First-principles data

## an Al vacancy near the interface of SiO2 on the polar faces of Al0.25Ga0.75N, 5.8 Å into the Al0.25Ga0.75N from interface 1, the metal face, (0001), of Al0.25Ga0.75N against SiO2, at a site bonded to 4 N, Fermi level at the VBM of Al0.25Ga0.75N, against fcc Al
HISS results
remark: one site in one model; a broken-symmetry spin state; a hybrid's energy for a metal is a doubtful reference; not checked against measurements
ΔE<sub>f</sub>, charge state +1: 8.49 eV

## IGZO (InGaZnO<sub>4</sub>) (space group P2/m), pair made of the F interstitial and the F interstitial, cation-ordered cell, M = 1 μB at charge -1, M = 0 μB at charge -2, metastable structure in charge state -2
DFT (r2SCAN) results
remark: one charge is never the lowest (negative U); from an extrapolated curve; such barriers missed their lab check, and real ones can be far lower
classical hole-capture energy barrier from the crossing of the configuration-coordinate curves, initial charge -2: 0.08 eV

## 4H-silicon carbide, pair made of a S-on-C substitution and a Si vacancy defect, 4H polytype, charge -1, spin 1/2, on the hexagonal site of C and the quasi-cubic site of Si, about C1 symmetry, nucleus: C with 3 Si at 1.79 Å, 3.41 Å from the atom with the most spin
r2SCAN on HSE06 geometries results
remark: in a test radical the isotropic part was over 25% off the all-electron value
¹³C isotropic hyperfine parameter a<sub>iso</sub>: 11.9 MHz
¹³C anisotropic hyperfine parameter b (A∥ = a + 2b): 4.59 MHz

## Ir at the Σ3 (111)[1-10] symmetric tilt grain boundary in fcc Cu, one solute atom per 0.66 nm²
RPBE results
remark: only its sign in r2SCAN was checked against measurements
ΔW<sub>sep</sub> per solute atom (Rice-Wang), solute at the most stable site of either fracture surface, negative for embrittlement: 0.11 eV

## baddeleyite (zirconia), W-on-Zr substitution, charge +1, spin 1/2, about C1 symmetry, nucleus: Zr with 7 O at 2.04 to 2.27 Å, 3.33 Å from the atom with the most spin
DD-PBE0 on HSE06 geometries results
remark: hardly checked against measurements for such a metal; the isotropic part is numerically unsure by about 3 MHz; the isotropic part lacks core polarization
⁹¹Zr isotropic hyperfine coupling constant: -5.48 MHz

## amorphous multicomponent oxide with In, Ga and Zn cations in a mole ratio of 1:4:1, O atom (bonded to 1 In and 3 Ga; 2.48 Å from the defect) at an O vacancy holding one H (charge -1; as H on metal; the missing O was bonded to 1 In, 1 Ga and 2 Zn; nearest metals Zn at 1.9 Å, Zn at 2.0 Å, Ga at 2.2 Å, In at 2.2 Å and Ga at 3.4 Å)
DFT (r2SCAN) results
remark: not checked against measurements; a learned potential made the glass; metals trap two of the electrons, and in HSE06 such forms are almost never as stable as charge +1; includes a lasting rearrangement of the glass; without the cell's charged background, about 0.2 eV higher per unit of positive charge; with the core hole its sign may differ
initial-state oxygen 1s core-electron binding energy minus its mean value in the film without defects: -0.22 eV
initial-state O 1s core-level binding energy shift relative to the same atom in the defect-free structure: -0.15 eV

## amorphous SiO_x network with stoichiometry x = 1.75 (represented by Si<sub>40</sub>O<sub>70</sub>), reaction Si-O + H2 → Si-H + H-O of one molecule with one Si-O bond, one typical 1.63 Å bond, attacked Si coordination: 3 O + 1 Si, leaving O coordination: 2 Si, angle at leaving O: 144°
transition-state theory on r2SCAN+rVV10 results
remark: not checked against measurements; the glass is a bond-switching model; no tunnelling or back reaction
log10 of the pre-exponential factor in s⁻¹ at 900 °C, including the zero-point contribution: 9.1

## uncovered GaAs (110) crystal face, etch step COF2(g) → COF (on 1 As) + F (on 1 Ga) (COF2 breaking its C-F bond), in-plane cell area of 1.35 nm²
r2SCAN+rVV10 results
remark: charges from the smooth valence density
sum of the Bader charges of the atoms from the gas phase (products adsorbed): -1.09 e

## monoclinic hafnium oxide (space group P2<sub>1</sub>/c), pair made of a S-on-O substitution and the H interstitial, O sublattice position coordinated by 3 Hf atoms, mean separation 2.08 Å, total spin magnetization 0 μB (charge state +3), 1 μB (charge state +2)
DD-r2SCAN results
remark: it has rearranged away from the named sites; a lower electronic state was found; one charge is never the lowest (negative U); such values missed their lab check
photoluminescence linewidth at 0 K for recombination of a conduction-band electron with the defect in charge state +3: 0.62 eV

## zinc oxide (ZnO), P-on-O substitution, total magnetic moment 0 μB for q = +1 and 1 μB for q = 0
DD-r2SCAN results
remark: one charge is never the lowest (negative U); a lower electronic state was found; one vibration describes it poorly; from an extrapolated curve; such barriers missed their lab check, and real ones can be far lower
classical activation energy for electron capture at charge +1, from the CC diagram: 0.30 eV

## gallium phosphide (GaP), pair made of a Zn-on-Ga substitution and a Zn-on-Ga substitution, charge -1, spin 1/2, about C2v symmetry, nucleus: Ga with 4 P at 2.36 to 2.38 Å, 5.91 Å from the atom with the most spin, mean of 2 alike
hybrid DFT (HSE06) results
remark: probably depends on the cell's size; rough, as it's sensitive to the k-mesh; the isotropic part lacks core polarization
principal value of A(⁶⁹Ga) closest to zero: -6.22 MHz
⁶⁹Ga A-tensor eigenvalue of intermediate magnitude: -19.9 MHz
⁶⁹Ga principal hyperfine coupling constant (largest in magnitude): -20.6 MHz

## the reaction TiCpCl* → Ti(Cp)* + Cl* on Si/Ti-terminated C54-TiSi2(131) (axes a < b < c)
rev-vdW-DF2 results
d(Ti–Cl) at the transition state for the bond being cleaved: 2.95 Å
absolute value of the transition-state imaginary frequency, frozen slab: 53 cm⁻¹
net atomic Bader charges summed over the adsorbate in the transition state: 0.24 e
zero-point energy correction to the forward activation energy: 0.01 eV